Formula & Symmetry & Functional & Computed band-gap energy [eV] \\
\hline
NiPt$_{3}$O$_{6}$ & Cmmm & DFT-HSE06 & 1.11 \\
BaSrHfO$_{4}$ & I4mm & DFT-r2SCAN & 4.22 \\
MgSO4 & I-4 & DFT-r2SCAN & 6.38 \\
CsSrNp$_{2}$O$_{7}$ & C2/m & r²SCAN+U & 1.61 \\
HgAuF$_{5}$ & P$\bar{1}$ & DFT-HSE06 & 3.17 \\
C$_{14}$H$_{15}$BrN$_{2}$O$_{4}$ & P2$_{1}$ & DFT-HSE06 & 5.00 \\
La$_{3}$Al$_{2}$MoO$_{9}$ & P$\bar{3}$m1 & DFT-HSE06 & 1.70 \\
FrInTe & Cmcm & r²SCAN+rVV10 & 0.00 \\
VAsO2Br & P21/m & DFT-HSE06 & 3.63 \\
RbVBr$_{3}$ & P6$_{3}$/mmc & DFT-HSE06 & 4.10 \\
Ca$_{2}$O(SO$_{4}$) & C2/m & DFT-HSE06 & 4.98 \\
NbVO$_{4}$ & P2$_{1}$/c & DFT-HSE06 & 1.97 \\